* a-InGaZnO (In:Ga:Zn = 3:2:1), In atom (bonded to 5 O at 2.09 to 2.26 Å), defect-free, melt-quenched sample 2: LAK on r2SCAN geometries (remark: such values missed their lab check, which had only other elements; a learned potential made the glass) indium-115 quadrupolar coupling C_Q -175 MHz
* the gas-phase reaction AlH2(iPr) → AlH2 + iPr: PBE0-D3(BJ) d_reactant(Al-C), leaving ligand 1.967 angstrom, summed Wiberg-Mayer bond order to the departing ligand 0.82, relaxed force constant of the cleaved bond, before cleavage 213 N/m, net charge on the dissociating ligand in the undissociated reactant from Bader analysis -0.74 e, electronic dissociation energy to frozen fragments 333 kJ mol⁻¹
* Σ25 (534)/[11-2] symmetric tilt boundary in fcc iridium: r2SCAN meta-GGA distance from the center of the largest interstitial hole to the nearest nucleus 2.20 angstrom
* a rearranged form of amorphous HfO2 with F, after adsorbing 1.7 HF per nm², 1.20 nm² cell: RPBE//r2SCAN+rVV10 (remark: a rebuilt layer, which a real surface needn't reach; one patch of a glass that a learned potential made) modification-induced vacuum level shift, measured against the potential deep inside the slab -0.71 eV
* the reaction HCOOH* + Cl* → HCOO* + HCl* on Ni(111): harmonic transition-state theory on r2SCAN+rVV10//rev-vdW-DF2 (remark: the same calculation in rev-vdW-DF2 missed its lab check on barriers; only an estimate, as no saddle converged) log10 of the forward reaction rate per site in s⁻¹ at unit coverages and 200 °C 3.0, log10 of the forward reaction rate per site in s⁻¹ at unit coverages and 300 °C 4.7, log10 of the forward reaction rate per site in s⁻¹ at unit coverages and 400 °C 5.9, log10 of the backward rate constant in site⁻¹ s⁻¹ at 300 °C and unit coverages 10.9
* β-Si₃N₄(0001) termination carrying 6.0 NH₂ + 6.0 NH per nm², C atom (in C5H13O2Si; bonded to 2 H, C and Si) of the adsorbed product of the step N-H* + Si(nPr)(OMe)3 → N-Si(nPr)(OMe)2* + MeOH, adsorbed at a surface density of 0.67 × 10¹⁴ per cm²: PBEsol ΔSCF on r2SCAN+rVV10 geometries (remark: not checked against measurements; the product may have lower forms) core-level C 1s binding-energy shift (relative to C bonded to 2 H, C and Si in gaseous Si(nPr)(OMe)3) -1.33 eV
* a 4-atom Pt cluster on a free monolayer of MoS2, with one top S in 16 missing, lowest flat-lying form: r2SCAN+rVV10 (remark: the flat form isn't level) closest Pt···Pt contact within the cluster 2.55 angstrom, minimum distance to surface S atoms 2.27 angstrom, net Bader charge of the cluster -0.28 e, Hirshfeld net spin population N↑ − N↓ of the cluster 1.6 μB, E_adh, frozen free-cluster reference (positive = bound) 7.01 eV
* the gas-phase ion-pair formation e⁻ + AlH2Cl → AlHCl⁺ + H⁻ + e⁻: ωB97M-V//ωB97X-D3(BJ) (remark: not checked against measurements) thermochemical onset at 0 K 10.16 eV
* hydrogen-terminated Si(001)-2×1 surface with one germanium atom just beneath the reaction site, reaction SiH4(g) + H* → SiH3* + H2(g) (exchange with a surface group; the molecule's Si atom gives one of its own H atoms to the leaving group, and takes the surface's) at a surface Si atom, in-plane supercell area 2.36 nm²: transition-state theory on rev-vdW-DF2//r2SCAN+rVV10 (remark: not checked against measurements; a lower path may exist) base-10 logarithm of the per-site rate (s⁻¹, per free site) of barrier crossing from the gas at 1 Torr and 400 °C -10.2, base-10 logarithm of the per-site rate (s⁻¹, per free site) of barrier crossing from the gas at 1 Torr and 600 °C -6.5, base-10 logarithm of the per-site rate (s⁻¹, per free site) of barrier crossing from the gas at 1 Torr and 800 °C -4.1, base-10 logarithm of the per-site rate (s⁻¹, per free site) of barrier crossing from the gas at 1 Torr and 1000 °C -2.5
* gas-phase dissociation Si(OH)(OEt)⁺ → Si(OH)⁺ + OEt: ωB97M-V//ωB97X-D3(BJ) (remark: not checked against measurements; a structure keeps a stray imaginary mode) dissociation energy (T = 0 K) 2.53 eV
* a-InGaZnO₄, In atom (bonded to 5 O; 3.88 Å from the defect) at an O vacancy (charge 0; the missing O was bonded to 1 Ga and 3 Zn; nearest metals Zn at 1.7 Å, Zn at 1.8 Å, Ga at 1.8 Å, Zn at 2.6 Å and In at 3.4 Å): LAK on r2SCAN geometries (remark: such values missed their lab check, which had only other elements; a learned potential made the glass) indium-115 quadrupolar coupling C_Q 254 MHz
* single Cu adatom on the W_0.75Ga_0.25 top layer of W(110): DFT (PBEsol) (remark: the same calculation in r2SCAN+rVV10 missed its lab check on metal adatoms; the added element's arrangement is assumed) adatom adsorption energy E_ads (gas-phase atom as zero, negative if bound) -3.769 eV
* rock-salt-structured MgO with Mg-site Be substitution (1 in 16 f.u.), (111)-oriented film under 0% biaxial strain, space group R3m, pseudocubic setting with a ≤ b ≤ c: DFT-LDA (remark: not checked against measurements) unit cell parameter a 4.146 angstrom, unit-cell edge length b 4.146 angstrom, c-axis length 4.146 angstrom, cell volume per formula unit 17.82 Å³, greatest deviation of any interaxial angle from 90° 0.2 °
* the reaction Ta(NH3)Cl* → Ta(NH2)Cl* + H* on N-terminated ε-TaN(10-11): r2SCAN+rVV10//rev-vdW-DF2 (remark: the same calculation in rev-vdW-DF2 missed its lab check) activation energy (Ea) relative to the adsorbed reactant state 0.55 eV
* missing O atom with S added, near the boundary of amorphous Al₂O₃ on amorphous In₃GaZn₂O₈, 0.4 angstroms inside the In₃GaZn₂O₈ (amorphous) from interface 1: TASK (remark: one site in one model; the passivant doesn't stay bonded at the defect; includes a wider rearrangement of the stack; an unsure charge correction; the same calculation in HSE06 missed its lab check) Et − Ev (+4/+2), a-In₃GaZn₂O₈ 1.00 eV
* bond scission in a free MoF₅(SH) molecule to form MoF₅ and SH: B2GP-PLYP-D3(BJ)//ωB97X-D3(BJ) (remark: not checked against measurements) bond dissociation energy at 0 K 1.47 eV